- hydroxylated bixbyite In2O3(111) surface with a bridging OH density of 3.4 nm⁻², reaction OH* + phenol → OPh* + H2O (surface group's replacement), 1.78 nm² cell: r2SCAN+rVV10 (remark: the product isn't quite the equation's) difference in zero-point energy between the separated products and the separated reactants (products minus reactants) -0.09 eV
- formation of [Mo(H3SiO4)(H2O)5]²⁺ from [Mo(H2O)6]³⁺ and H3SiO4⁻ in aqueous solution with release of H2O, ligand, in any protonation state: silicate: r2SCAN-D4/SMD//B3LYP-D4 with no outer waters (remark: the same calculation in ωB97M-V/SMD missed its lab check; the method's mean absolute error on like measurements is 10.1 log units) log10 K_assoc at T = 25 °C 19.8
- amorphous In-Ga-Zn oxide (In:Ga:Zn = 2:3:1), O atom (neighbours In at 2.08 Å (which has 5 O), In at 2.08 Å (6 O), Zn at 2.15 Å (5 O), In at 2.50 Å (5 O); 3.76 Å from the defect) at an O vacancy (charge 0; the missing O was bonded to 3 In and 1 Ga; nearest metals In at 1.7 Å, In at 2.3 Å, Ga at 2.5 Å, Ga at 2.8 Å and In at 2.8 Å): LAK with a full core hole on r2SCAN geometries (remark: such values missed their lab check; a learned potential made the glass) O K-edge XAS onset shift vs. the same atom in the defect-free structure -1.20 eV, shift in the center of gravity of the O K-edge absorption relative to the same atom without the defect -0.33 eV
- tantalum mononitride (P-62m, #189), S_i diffusion, at rest S takes a site of N and pushes that atom out, at the highest saddle for diffusion in three dimensions, S next to 5 Ta and 4 N, host N displaced off the lattice sites: r2SCAN net Bader charge of sulfur -1.07 e, volume of the S atom's Bader basin 14.0 Å^3
- Al0.25Ga0.75N grown pseudomorphically on GaN(0001), Ga atom (bonded to 3 N at 1.94 Å; 2.0 Å from the defect's centre; 6.1 Å into the Al0.25Ga0.75N from the interface at the N face (000-1) of GaN) at an N vacancy (charge +1; 6.1 Å into the Al0.25Ga0.75N from the interface at the Ga face (0001) of GaN) in a stack: HSE06 ΔSCF (remark: atoms' shifts narrowly missed their lab check; one small model of the interface; the alloy is an ordered stand-in) Ga 2p core-level shift relative to the same atom in the defect-free structure 0.56 eV
- C diffusion into the Si/Ti-terminated Ti5Si3(0001) surface, 2.1 C atoms/nm², from its most stable site up to 2.15 Å deep to that 2.15 to 4.3 Å deep: rev-vdW-DF2 (remark: not checked against measurements) overall activation energy (no ZPE) 3.60 eV, ZPE(TS) − ZPE(IS) -0.03 eV, pre-exponential factor k_0 of the rate coefficient at 300 °C 8.5e+12 s⁻¹
- pristine (10-10) face of AlN, ordered monolayer of the carboxylic acid C13H10O2 (R-COOH → RCOO* + H*, R = biphenyl-4-yl, H* on a surface anion), 2.59 molecules per nm², 2 per cell: optB88-vdW on rev-vdW-DF2 geometries (remark: this kind of calculation missed its lab check; such changes were mostly too negative) work function shift ΔΦ on coating (vacuum-level step, excluding band bending) -1.48 eV
- BP (space group F-43m) doped with Be to 2.7×10²¹ cm⁻³ (6.25% substitution of B), periodic array of neutral dopants, at the undoped r2SCAN lattice, no spin-orbit coupling: r2SCAN (remark: not checked against measurements) ε_v − ε_F for the undoped host with a jellium background at matched hole concentration 0.550 eV
- shorted metal-ferroelectric-metal structure of Pca2_1 HfO2(001) with W(110) as top and bottom electrodes, 8 cation planes thick, bcc W strained to fit the film, abrupt single-domain model, polarization counted from cubic fluorite, with 1/2 H added for each outermost cation at its top interface, polarized away from the top interface, at the interface that the polarization points away from: r2SCAN+rVV10 (remark: not checked against measurements) areal density of contacts between hafnium in the film and tungsten in the electrode 25.5 per nm², minimum distance between Hf in the film and W in the electrode 2.92 Å, average Hf–W contact length (Hf in the film, W in the electrode) 3.42 Å
- the reaction Ru(acac)3* → Ru(acac)2* + acac* on Al-terminated RuAl(100) precovered with 2.5 CH3 per nm², 1.61 nm² cell, acac: acetylacetonate: harmonic transition-state theory on rev-vdW-DF2 (remark: this method missed its lab check on clean surfaces' barriers; DFT didn't follow the whole path; may be too fast, as any rise to the separated fragments isn't counted) lg(k_fwd/s⁻¹) at 200 °C 10.8, lg(k_fwd/s⁻¹) at 300 °C 11.1, lg(k_fwd/s⁻¹) at 400 °C 11.3
- gaseous IrCl2, name: iridium dichloride: binary-encounter-Bethe (BEB) theory on G0W0 levels//ωB97X-D3(BJ) (remark: not checked against measurements) maximum total electron-impact ionization cross section 12.7 Å², electron kinetic energy at the ionisation cross-section peak (E_peak) 70 eV
- hydroxyl-covered (0001) face of alpha-Al2O3 with 15.3 bridged OH groups/nm², band of the rock of CH3 bonded to Si (the highest in wavenumber of 3 such; one mode per cell) at the reacting site after the step O-H* + O-SiMe2(NMe2)* → (O)2SiMe2* + HNMe2 (earlier: SiMe2(NMe2)2 binds at O-H and loses NMe2 as HNMe2), 1.4 nm² cell: rev-vdW-DF2 (remark: not checked against measurements; the product may have lower forms) IR intensity per cell from the dynamic dipole normal to the surface 1.1 km/mol
- Ru(10-10) + 6.5 Cl nm⁻² (terrace), etch step *RuO2Cl + *Cl → RuO2Cl2(g) (the Ru is an adatom, and takes Cl from the terrace), 0.92 nm² cell: rev-vdW-DF2//r2SCAN+rVV10 (remark: not checked against measurements; a higher saddle may lie on the way; its electronic state is in doubt; r2SCAN+rVV10's magnetism here may be an artefact; the product is barely a minimum; the saddle may be that of another motion) reverse barrier from the adsorbed products 0.00 eV
- bare (100)-oriented copper surface, ordered monolayer of the alcohol C8H18O (R-OH → RO* + ½ H2, R = octyl), 5.26 molecules per nm², 2 per cell: rev-vdW-DF2 (remark: this kind of calculation missed its lab check) film thickness from the topmost atom of the uncoated substrate to the topmost atom of the monolayer, ignoring hydrogen 10.0 Å
- single Cu adatom on the Al_0.75Zn_0.25 top layer of Al(111): transition-state theory on RPBE with r2SCAN+rVV10's prefactor (remark: not checked against measurements; the added element's arrangement is assumed) Γ_hop per path in the easiest direction at 25 °C 9.5e+09 s⁻¹, Γ_hop per path in the easiest direction at 100 °C 3e+10 s⁻¹, Γ_hop per path in the easiest direction at 250 °C 1.1e+11 s⁻¹
- AlSc (Pm-3m, #221), sodium diffusion by exchange with a vacancy, on Al's site, paired with a vacancy of Al, rich limits set by the pure elements or spontaneous vacancies, ignoring other compounds: PBEsol on r2SCAN geometries (remark: the same calculation in r2SCAN missed its lab check; the whole cell distorts, so it may depend on the cell's size; an upper bound; diffusion in real samples may be far faster) activation energy of diffusion with equilibrium vacancies, Sc-rich 3.32 eV, activation energy of diffusion with equilibrium vacancies, Al-rich 4.25 eV